r²SCAN run on Dy3CoGaSe7 in P63, (10-10) surface, ending in half a plane of Co over Se, Se, Se, Dy, Dy, Se, GaSe, Dy, Se, Se, Se, Se, Dy, GaSe, Se, Dy, Dy, Se, Se, Se and 2 Co (remark: 4f levels left out) finished: filled surface states above valence top = 0.23 eV, tensile surface stress averaged over directions = -0.3 N/m
HSE06 run on Ag2InGaS4 in I-4, (101) surface, ending in S over Ga, from the bulk band edges finished: ionization energy = 6.55 eV
r2SCAN+rVV10 run on Cs2AgBiBr6 in Fm-3m, (100) surface, ending in half a plane of Cs2Br2 over AgBiBr4 finished: empty surface states below conduction bottom = 0.11 eV, tensile surface stress averaged over directions = 0.3 N/m
r2SCAN+rVV10 run on Cu2RuCl6 in R-3 finished: exfoliation energy = 19.3 meV/Å², exfoliation energy = 70 meV/atom, layer states at Fermi level = 0.54 per eV per atom, layer work function = 6.16 eV